DFT results

formula & symmetry & case & theory & remark & result \\
\hline
wurtzite ZnO & P63mc & Ir on Zn's site, net spin 2 μB at charge +1 and 3 μB at charge 0 & DD-r²SCAN & a lower electronic state was found; one vibration describes it poorly; such values missed their lab check & Huang–Rhys factor S for relaxation in charge state +1 from the geometry of charge state 0 41; effective mode energy in charge state +1, one-dimensional +1/0 configuration coordinate 35 meV; effective mode energy in charge state 0, one-dimensional +1/0 configuration coordinate 33 meV; PL band width W(0 K) for hole capture by the 0 state 0.32 eV \\
α-quartz SiO2 & P3221 & Mg on Si's site next to a vacancy of O, net spin 0 μB at charge 0 and 1 μB at charge -1, in a metastable form at charge 0 & HISS & it has rearranged away from the named sites; one vibration describes it poorly; such values missed their lab check & Huang–Rhys factor S for relaxation in charge state 0 from the geometry of charge state -1 91; effective mode energy in charge state 0, one-dimensional 0/-1 configuration coordinate 25 meV; Huang–Rhys factor S for relaxation in charge state -1 from the geometry of charge state 0 84; effective mode energy in charge state -1, one-dimensional 0/-1 configuration coordinate 34 meV; PL FWHM (0 K, electron capture, initial charge 0) 0.66 eV; PL band width W(0 K) for hole capture by the -1 state 0.69 eV \\
zinc-blende ZnS & No. 216 & interstitial H, net magnetization 0 μB (q = +1), 1 μB (q = 0) & DD-r²SCAN & a lower electronic state was found; one charge is never the lowest (negative U); one vibration describes it poorly; from an extrapolated curve; such values missed their lab check & Huang–Rhys factor S for relaxation in charge state 0 from the geometry of charge state +1 56 \\
2H-AlN & - & C incorporated on the Al sublattice, net magnetization 0 μB (q = +1), 1 μB (q = 0) & DFT-r2SCAN & one vibration describes it poorly; from an extrapolated curve; such values missed their lab check & Huang–Rhys factor S for relaxation in charge state 0 from the geometry of charge state +1 57 \\
zircon-type HfSiO$_{4}$ & - & Sb incorporated on the Hf sublattice, net magnetization 1 μB (q = -2), 0 μB (q = -3) & HISS & one charge is never the lowest (negative U); a lower electronic state was found; one vibration describes it poorly; such values missed their lab check & Huang–Rhys factor S for relaxation in charge state -2 from the geometry of charge state -3 89; effective mode energy in charge state -2, one-dimensional -2/-3 configuration coordinate 31 meV; Huang–Rhys factor S for relaxation in charge state -3 from the geometry of charge state -2 29; effective mode energy in charge state -3, one-dimensional -2/-3 configuration coordinate 51 meV; PL band width W(0 K) for hole capture by the -3 state 0.47 eV \\
diamond cubic Si & Fd-3m & interstitial N next to interstitial O, net spin 0 μB at charge +1 and 1 μB at charge 0 & DD-r²SCAN & one charge is never the lowest (negative U); one vibration describes it poorly; from an extrapolated curve; such values missed their lab check & Huang–Rhys factor S for relaxation in charge state 0 from the geometry of charge state +1 16 \\
β-Si$_{3}$N$_{4}$ & - & Hf incorporated on the Si sublattice neighboring a N vacancy, N site surrounded by 3 Si atoms averaging 1.73 Å away, m$_{tot}$(q = +3) = 0 μB, m$_{tot}$(q = +2) = 1 μB, q = +2 not in its ground-state configuration & DFT-HSE06 & one charge is never the lowest (negative U); one vibration describes it poorly; such values missed their lab check & Huang–Rhys factor S for relaxation in charge state +3 from the geometry of charge state +2 51; effective mode energy in charge state +3, one-dimensional +3/+2 configuration coordinate 26 meV; Huang–Rhys factor S for relaxation in charge state +2 from the geometry of charge state +3 46; effective mode energy in charge state +2, one-dimensional +3/+2 configuration coordinate 39 meV; PL FWHM (0 K, electron capture, initial charge +3) 0.48 eV \\
2H-WS2 & P63/mmc & interstitial H, net spin 0 μB at charge +1 and 1 μB at charge 0, in a metastable form at charge +1 & DD-r²SCAN & one vibration describes it poorly; such values missed their lab check & Huang–Rhys factor S for relaxation in charge state +1 from the geometry of charge state 0 10; effective mode energy in charge state +1, one-dimensional +1/0 configuration coordinate 61 meV; effective mode energy in charge state 0, one-dimensional +1/0 configuration coordinate 61 meV \\
bixbyite In$_{2}$O$_{3}$ & No. 206 & N incorporated on the O sublattice neighboring interstitial H, spin state with total moment 0 μB for defect charge +2 and 1 μB for defect charge +1, metastable form of the defect at charge +2 & HISS & one charge is never the lowest (negative U); a lower electronic state was found; one vibration describes it poorly; from an extrapolated curve; such values missed their lab check & Huang–Rhys factor S for relaxation in charge state +1 from the geometry of charge state +2 110 \\
cubic Sc$_{2}$O$_{3}$ & - & Sc vacancy, Sc site surrounded by 6 O atoms averaging 2.12 Å away, m$_{tot}$(q = -1) = 0 μB, m$_{tot}$(q = -2) = 1 μB, q = -2 not in its ground-state configuration & HISS & one charge is never the lowest (negative U); a lower electronic state was found; one vibration describes it poorly; such values missed their lab check & Huang–Rhys factor S for relaxation in charge state -1 from the geometry of charge state -2 30; effective mode energy in charge state -1, one-dimensional -1/-2 configuration coordinate 119 meV; Huang–Rhys factor S for relaxation in charge state -2 from the geometry of charge state -1 91; effective mode energy in charge state -2, one-dimensional -1/-2 configuration coordinate 47 meV \\
c-BN & - & B self-interstitial, spin state with total moment 0 μB for defect charge +1 and 1 μB for defect charge 0, metastable form of the defect at charge +1 & DFT-HSE06 & one vibration describes it poorly; such values missed their lab check & Huang–Rhys factor S for relaxation in charge state +1 from the geometry of charge state 0 9.9; effective mode energy in charge state +1, one-dimensional +1/0 configuration coordinate 96 meV; Huang–Rhys factor S for relaxation in charge state 0 from the geometry of charge state +1 23; effective mode energy in charge state 0, one-dimensional +1/0 configuration coordinate 102 meV \\
baddeleyite (ZrO$_{2}$) & - & N incorporated on the O sublattice, at the O site with 3 Zr neighbors (average distance 2.09 Å), spin moment 0 μB in the +1 charge state and 1 μB in the 0 charge state & DFT-r2SCAN & one charge is never the lowest (negative U); a lower electronic state was found; one vibration describes it poorly; such values missed their lab check & Huang–Rhys factor S for relaxation in charge state +1 from the geometry of charge state 0 24; effective mode energy in charge state +1, one-dimensional +1/0 configuration coordinate 71 meV; effective mode energy in charge state 0, one-dimensional +1/0 configuration coordinate 37 meV \\
HfO$_{2}$ & No. 29 & In incorporated on the Hf sublattice, net magnetization 1 μB (q = -2), 0 μB (q = -3) & DFT-r2SCAN & one charge is never the lowest (negative U); the same atoms are lower as another defect; one vibration describes it poorly; such values missed their lab check & Huang–Rhys factor S for relaxation in charge state -2 from the geometry of charge state -3 74; effective mode energy in charge state -2, one-dimensional -2/-3 configuration coordinate 16 meV; effective mode energy in charge state -3, one-dimensional -2/-3 configuration coordinate 23 meV; PL band width W(0 K) for hole capture by the -3 state 0.50 eV \\
beta-Ga2O3 & C2/m & S on O's site, on the O site with 3 Ga neighbours at a mean 1.91 Å, net spin 0 μB at charge +2 and 1 μB at charge +1 & DD-r²SCAN & a lower electronic state was found; one charge is never the lowest (negative U); one vibration describes it poorly; from an extrapolated curve; such values missed their lab check & Huang–Rhys factor S for relaxation in charge state +1 from the geometry of charge state +2 74 \\
4H-SiC & No. 186 & vanadium incorporated on the Si sublattice neighboring interstitial H, at a hexagonal (h) Si lattice site, total spin moment 2 μB in the 0 charge state and 1 μB in the -1 charge state, a metastable rather than ground state in the 0 charge state & DD-r²SCAN & a lower electronic state was found; one vibration describes it poorly; such values missed their lab check & Huang–Rhys factor S for relaxation in charge state 0 from the geometry of charge state -1 20; effective mode energy in charge state 0, one-dimensional 0/-1 configuration coordinate 86 meV; Huang–Rhys factor S for relaxation in charge state -1 from the geometry of charge state 0 16; effective mode energy in charge state -1, one-dimensional 0/-1 configuration coordinate 92 meV \\
alpha-GaN & - & P incorporated on the N sublattice neighboring interstitial F, net magnetization 0 μB (q = +1), 1 μB (q = 0) & DFT-r2SCAN & one charge is never the lowest (negative U); one vibration describes it poorly; such values missed their lab check & Huang–Rhys factor S for relaxation in charge state +1 from the geometry of charge state 0 49; effective mode energy in charge state +1, one-dimensional +1/0 configuration coordinate 22 meV; effective mode energy in charge state 0, one-dimensional +1/0 configuration coordinate 31 meV \\